amorphous In-Ga-Zn oxide (In:Ga:Zn = 1:4:1), O atom (bonded to 3 Ga at 1.84 to 2.02 Å), defect-free, quenched sample 3 | r²SCAN with semicore states (remark: such values missed their lab check; a learned potential made the glass) | quadrupole coupling C_Q of ¹⁷O: 6.26 MHz
amorphous In-Ga-Zn-O (In:Ga:Zn = 5:1:3), O atom (bonded to 2 In and 2 Zn; 3.73 Å from the defect) at interstitial H (charge -1; as a hydroxyl; nearest metals Zn at 2.5 Å, Zn at 2.8 Å, In at 2.8 Å, In at 2.8 Å and Zn at 2.8 Å) | LAK on r²SCAN geometries (remark: such values missed their lab check; a learned potential made the glass; it may ionize in a larger cell; metals trap two of the electrons, and in HSE06 such forms are almost never as stable as charge +1; includes a lasting rearrangement of the glass) | quadrupole coupling C_Q of ¹⁷O: -2.41 MHz
amorphous gallium-zinc oxide (5:1 Ga:Zn), O atom (bonded to 3 Ga; 2.60 Å from the defect) (the higher in coupling of 2 such) at an O vacancy with one H 2.4 Å away (charge -1; as H on metal; the missing O was bonded to 2 Ga and 1 Zn; the metals nearest to the vacant site are Ga at 1.5 Å, Zn at 1.7 Å, Ga at 2.1 Å, Ga at 2.6 Å and Ga at 2.9 Å) | LAK on r²SCAN geometries (remark: such values missed their lab check; a learned potential made the glass; metals trap two of the electrons) | quadrupole coupling C_Q of ¹⁷O: 5.91 MHz
amorphous InGaZnO4 (cooled at 3 K/ps), O atom (bonded to 3 Ga; to 2 Ga and 1 Zn without the defect; 1.46 Å from the defect) at an O vacancy (charge +2; the missing O was bonded to 3 Ga; nearest metals Ga at 1.6 Å, Ga at 2.1 Å, Ga at 2.7 Å, Ga at 2.7 Å and In at 3.2 Å) | HSE06 on r²SCAN geometries (remark: such values missed their lab check; a learned potential made the glass; includes a lasting rearrangement of the glass) | quadrupole coupling C_Q of ¹⁷O: 5.61 MHz